Simulation summary

Q: What does DFT-r2SCAN give for Siᵢ in ordered In₀.₂₅Al₀.₇₅P (No. 215) (ordered phase of the alloy) (remark: the guest may have taken a host atom's site)?
A: The d_NN(Si–P) at q = +4 is 2.26 Å and the d_NN(Si–P) at q = 0 is 2.27 Å.

Q: What does r2SCAN with half a core hole give for an O atom (neighbours Zn at 1.96 Å (which has 4 O), In at 2.03 Å (4 O), In at 2.07 Å (5 O)) in amorphous 1:1:2 indium-gallium-zinc oxide (quenched, defect-free, sample ID 8, 1 eV broadening applied, energy calibrant: measured ZnO peak) (remark: not checked against measurements; a learned potential made the glass)?
A: The σ_peak (O K-edge absorption, 1st of 3 peaks) is 0.84 Mb, the O K-edge absorption cross section at the 2nd of 3 peaks is 0.97 Mb and the O K-edge XAS peak height (absolute cross section, 3rd of 3 peaks) is 0.43 Mb.

Task: estimate the TASK on r2SCAN geometries result for MgZnO2 (Pmc21) with In on 6.25% of the Zn sites (1.3×10²¹ cm⁻³) (ordered alloy, periodic array of neutral dopants, at the undoped r2SCAN lattice, no spin-orbit coupling) (remark: not checked against measurements).
Answer: retained spectral weight (unfolded band, Fermi surface) 69 %, In-projected weight of the band at E_F 22 % and contribution of the replaced host atom to the band at the Fermi surface before doping 2.1 %

Task: estimate the HSE06 ΔSCF result for an Al atom (bonded to 4 O at 1.74 to 1.78 Å; 2.2 Å from the defect's centre; 0.1 Å into the amorphous InGa3Zn2O8 from the interface) at an O vacancy (charge 0; 0.2 Å into the amorphous InGa3Zn2O8 from the interface) in a stack of amorphous Al2O3 on amorphous InGa3Zn2O8 (remark: atoms' shifts narrowly missed their lab check; one small model of the interface; the frozen core made Al's shifts 12% off in test molecules; includes this model's interface dipole).
Answer: Al 2p CLS vs. mean BE inside defect-free a-Al₂O₃ -0.07 eV

Q: What does r2SCAN ΔSCF give for a Ta atom (bonded to 1 O at 2.07 Å, 5 N at 2.16 to 2.33 Å and 1 Ta at 2.84 Å; bonded to the added O; 1.7 Å into the electrode from the electrode's outer plane) at interstitial O (3.2 Å into the electrode from the electrode's outer plane) in a stack of TaN(001)/a-HfO₂/TaN(001) MIM structure with 4.8 added oxygen atoms per nm² (remark: atoms' shifts narrowly missed their lab check; one small model of the interface; the stack has a lower, rebuilt form; includes a wider rearrangement of the stack)?
A: The Fermi-referenced Ta 4f binding energy of the solid minus the vacuum-referenced value for TaF₅ gas is -12.12 eV and the Ta 4f core-level shift relative to the mean binding energy inside the defect-free electrode is -0.26 eV.

Q: What does TASK give for an Al vacancy near the interface of SiO₂ on polar Al₀.₂₅Ga₀.₇₅N surfaces (1.4-Å depth in Al₀.₂₅Ga₀.₇₅N relative to interface 2, (0001̄) (N-polar) Al₀.₂₅Ga₀.₇₅N face adjoining SiO₂, bonded to 4 N atoms) (remark: one site in one model; the defect moves or rebonds away from this site; includes a wider rearrangement of the stack; not converged with the cell's size; the same calculation in HSE06 missed its lab check)?
A: The disproportionation energy U_eff for 2 D^q → D^(q+1) + D^(q−1), q = +3 is 0.44 eV, the disproportionation energy U_eff for 2 D^q → D^(q+1) + D^(q−1), q = +2 is 1.05 eV and the disproportionation energy U_eff for 2 D^q → D^(q+1) + D^(q−1), q = +1 is 0.69 eV.

Q: What does DFT-r2SCAN give for the (Ga_Al + Hᵢ) complex in α-aluminum(III) oxide (No. 167) (total magnetic moment 1 μB for q = 0 and 0 μB for q = -1) (remark: one charge is never the lowest (negative U); such energies were too low in their lab check)?
A: The vertical luminescence energy for conduction-band electron capture, initial defect charge 0 is 1.15 eV, the vertical electron photoionization energy of the defect in charge state -1 is 5.37 eV, the photon energy of vertical emission on hole capture at charge -1, if radiative is 1.78 eV and the vertical photoionization energy for hole emission from charge state 0 is 6.00 eV.

Task: estimate the HSE06 (partly with r2SCAN force constants) + T-matrix and Boltzmann transport result for Hᵢ in sphalerite zinc telluride (charge state -1, free-carrier scattering neglected, defect concentration 1 × 10²⁰ cm⁻³) (remark: the same calculation in r2SCAN missed its lab check on dopants that give free carriers; the defect's scattering is probably a little low; rough, as an atom is too loosely held to be harmonic).
Answer: decrease in the lattice contribution to the thermal conductivity at 300 K 62 % and increase in thermal resistivity at 300 K 91 m K/kW

Q: What does DFT-HSE06 give for the (Mg_Hf + S_O) complex in monoclinic hafnium(IV) oxide (No. 14) (charge +1, spin 1/2, on the O site with 3 Hf at a mean 2.08 Å, about C1 symmetry, nucleus: S with 1 O at 1.61 Å, 1 Mg at 2.43 Å and 2 Hf at 2.70 to 2.95 Å, part of the defect and with the most spin) (remark: this charge is never the stable one; the isotropic part lacks core polarization)?
A: The smallest-magnitude principal value of the ³³S hyperfine tensor is 22.2 MHz, the sulfur-33 hyperfine interaction principal value of second-largest magnitude is 26.0 MHz and the ³³S principal hyperfine coupling constant of largest magnitude is 226 MHz.

Task: estimate the r2SCAN+rVV10 result for the band of the Hf-O stretch of OH bonded to Ge and Hf (mixed with the antisymmetric Hf-Cl stretch of Cl bonded to Hf; one mode per cell) at the reacting site after the step O-H* + HfCl4 → O-HfCl3* + HCl on (OH + H)/Ge(100)-(2×1) with one pair on every dimer and all pairs oriented alike along the row (1.3 nm² per periodic cell) (remark: not checked against measurements; the product may have lower forms).
Answer: infrared intensity per cell for polarization perpendicular to the surface 3.4 km/mol

Q: What does PBE0-D3(BJ)/SMD//B3LYP-D4 give for the F⁻ cleavage of the Si-O bond in Si(C₂H₅)(CH₃)₂-OSiH₃ in aqueous solution, a cluster representing a silylated oxide or low-k film (3 additional explicit water molecules, 1 M etchant, associative mechanism) (remark: this method missed its lab check; the change with temperature is unreliable)?
A: The log10 of the reaction rate per bond in 1/s from the Eyring equation at 80 °C with 1 M etchant is -3.5.

Task: estimate the PBE0-D3(BJ)/SMD//B3LYP-D4 result for the aqueous cleavage of the Si-O bond of Si-OH at a corner of the cage Si4O6, whose other corners bear H (a cluster model of SiO2) by HF (3 additional explicit water molecules, 1 M etchant, associative mechanism) (remark: this method missed its lab check; the change with temperature is unreliable).
Answer: log10 of the reaction rate per bond in 1/s from the Eyring equation at 80 °C with 1 M etchant 4.6

Q: What does r2SCAN+rVV10 give for the band of the umbrella of CH3 bonded to Pt (2 modes per cell) at the reacting site after the step Pt(MeCp)Me3 → Pt(MeCp)Me2* + Me* on Ru(0001), with a quarter layer of O in hcp hollows (2×2) (1.0 nm² cell) (remark: such values missed their lab check in r2SCAN+rVV10; the product may have lower forms)?
A: The harmonic wavenumber of the lowest mode in the band is 1215 cm⁻¹ and the highest harmonic frequency in the band is 1243 cm⁻¹.

Task: estimate the LC-ωPBE-D3(BJ)/SMD//B3LYP-D4 result for acid hydrolysis of the Ti–O bond in the TiO₂ cluster model Ti(OH)₃-OTi(OH)₃ by aqueous H₃O⁺ (no added explicit water, 1 mol L⁻¹ etchant, hydrolytic cleavage path) (remark: this method missed its lab check; the change with temperature is unreliable; the metal has fewer neighbors than in many solids, so may react far more easily than its film; the metal may hold too few waters; with so few waters the barrier may be far off; ωB97M-V's barriers on metals are below measured ones; forms with a further bridge, which can be much lower, were left out).
Answer: log10 of the reaction rate per bond in 1/s from the Eyring equation at 80 °C with 1 M etchant 5.7 and log10 of the reaction rate per bond in 1/s from the Eyring equation at 160 °C with 1 M etchant 7.1

Task: estimate the HSE06-D3//r2SCAN+rVV10 result for WCl₅ on the unhydroxylated, clean rutile TiO₂(110) slab (coverage 0.87 per nm², reacted: split into WCl3 (on O and Ti) and 2 × Cl (on Ti), 2 W-Cl bonds opened) (remark: not checked against measurements; depends on the slab's thickness; other products may be lower).
Answer: reactive chemisorption energy, gas-phase reference (negative = exothermic) -3.59 eV

Q: What does ωB97M-V/SMD//B3LYP-D4 give for the wet-etch reaction in which aqueous HF₂⁻ breaks the Si-Si bond of silicon modeled as a SiF₃-SiH₂SiH₃ cluster (with 3 extra explicit water molecules and 1 M etchant, via an associative route other than the lowest route identified) (remark: this method missed its lab check; rough, as a constrained structure stands in for a saddle)?
A: The maximum Gibbs energy rise from the reactants or any minimum to a later transition state at 25 °C is 53.5 kJ mol⁻¹.

Q: What does transition-state theory on RPBE//r2SCAN+rVV10 give for the reaction Co(CO)3(NO) → Co(CO)2(NO)* + CO (neutral ligand's displacement) on α-cristobalite SiO₂(101) surface with a single-silanol density of 4.9 nm⁻² (in-plane supercell area 1.63 nm²) (remark: not checked against measurements)?
A: The decadic logarithm of the rate per available site in 1/s, from the gas phase over the barrier, at 1 Torr and 100 °C is -22.1, the decadic logarithm of the rate per available site in 1/s, from the gas phase over the barrier, at 1 Torr and 200 °C is -17.1, the decadic logarithm of the rate per available site in 1/s, from the gas phase over the barrier, at 1 Torr and 300 °C is -13.8 and the decadic logarithm of the rate per available site in 1/s, from the gas phase over the barrier, at 1 Torr and 400 °C is -11.4.

Task: estimate the DFT-r2SCAN result for Ca solute atom at the [11̄0]-axis Σ3 symmetric tilt CSL boundary on the (111) plane of bcc Mo (one impurity atom per 0.69 nm²) (remark: this method missed its lab check).
Answer: minimum segregation energy over all sites, relative to a substitutional site in bulk Mo (negative if bound) -1.29 eV

Task: estimate the r2SCAN ΔSCF on HSE06 geometries result for a Hf atom (bonded to 5 O at 1.98 to 2.05 Å; 2.9 Å from the defect's centre; 1.2 Å into the amorphous HfO2 from the interface) at an O vacancy with added 2 H (charge +4; 1.0 Å into the amorphous InGaZn4O7 from the interface) in a stack of amorphous InGaZn₄O₇ with an amorphous HfO₂ overlayer (remark: atoms' shifts narrowly missed their lab check; one small model of the interface; includes a wider rearrangement of the stack; the passivant doesn't stay bonded at the defect; the frozen core made Hf's shifts 21% too large in test molecules).
Answer: Hf 4f CLS vs. mean BE inside defect-free a-HfO₂ 0.17 eV

Task: estimate the PBEsol on r2SCAN geometries result for Pd_Ta in elemental tantalum (Ta) (No. 229) (remark: not checked against measurements).
Answer: solution energy of Pd relative to bulk Pd -0.76 eV

Task: estimate the rev-vdW-DF2 result for hfac* + HCOOH* → Hhfac* + HCOO* on Rh(100) (Hhfac: hexafluoroacetylacetone (enol), hfac: hexafluoroacetylacetonate).
Answer: length of the breaking O-H bond in the transition state 1.22 Å, oxygen-hydrogen distance in the activated complex (bond being formed) 1.20 Å, ν_imag of the transition state (magnitude, slab frozen) 538 cm⁻¹, total net Bader charge of the adsorbed species in the TS geometry -1.18 e and ZPE correction to E_a,fwd -0.08 eV

Task: estimate the r2SCAN+rVV10//rev-vdW-DF2 result for the O adatom on acetylacetonate-covered Ir(211) (1.6 ligands nm⁻²) (1.82 nm² cell, acac: acetylacetonate) (remark: the same calculation in rev-vdW-DF2 missed its lab check on clean surfaces; the layer has a lower arrangement that the search missed; the search may have missed a lower arrangement of the layer; the clean surface's cell may differ in width).
Answer: adsorption energy difference from the bare surface (positive if weaker) 0.08 eV

Q: What does PBEsol ΔSCF on r2SCAN+rVV10 geometries give for a C atom (bonded to 3 H and C; one of 4 alike) of intact adsorbed Si(OEt)4 on bare TiN(100) (coverage 0.86 per nm²) (remark: not checked against measurements; the hole is probably overscreened in this small cell)?
A: The core-level C 1s binding-energy shift (relative to C bonded to 3 H and C in gaseous Si(OEt)4, after adding the adsorbate-free surface's work function) is -1.50 eV.

Q: What does HSE06 on r2SCAN+rVV10 geometries give for La on the Al site at the 180° domain boundary on the (101̄0) plane in wurtzite AlN (IDB* (zigzag) domain wall, total defect charge q = 0, one per 185 Å² of wall area, no bowing or kinks during wall motion) (remark: not checked against measurements; the path didn't fully converge)?
A: The activation energy of the single wall step that crosses the defect, taken in the easier direction is 5.914 eV, the barrier to the wall stepping through the defect in the less favourable direction is 6.032 eV, the highest overall energy barrier for domain-wall motion past the defect in the easier direction is 6.056 eV and the highest overall energy barrier for domain-wall motion past the defect in the harder direction is 6.120 eV.